Computed values

When Nb5V2 (space group I4/mmm, #139) is calculated with r2SCAN, the ΔHf is 0.03 eV per atom.
When LaCuSb2 (space group P4/nmm, #129) is calculated with r²SCAN+rVV10, the net magnetic moment μ is 0.00 μB per atom.
We ran r²SCAN+rVV10 on the (211) surface of full-Heusler ScAu2Al and found that its specific surface energy is 1.47 J/m².
We ran r2SCAN on ThGe (space group Fm-3m) and found that its density is 8.95 g cm⁻³, its formation energy with respect to competing phases is -157 meV/atom, its cohesion energy is 5.81 eV per atom and its total DOS at the Fermi energy is 0.23 per eV per atom. In the lab, ThGe (Fm-3m) shows a density of 9.17 g/cm³ (theoretical).